Calculated properties

| crystal | case | method | remark | binding energy of F relative to an interstitial F 5.2 Å into the amorphous SiO₂, EF at the valence-band maximum of Si (positive = bound) [eV] | binding energy of F relative to an interstitial F 5.2 Å into the amorphous SiO₂, EF at midgap of Si (positive = bound) [eV] | F binding energy, EF at the bottom of the Si conduction band, reference interstitial F 5.2 Å into amorphous SiO₂, positive when bound [eV] |
|---|---|---|---|---|---|---|
| O vacancy with added F near the interface of SiO₂ on the (001) surface of Si (model 3) | 5.6 Å deep in a-SiO₂, measured from interface 1 | r2SCAN | one site in one model; not checked against measurements | 2.31 | 1.55 | 0.83 |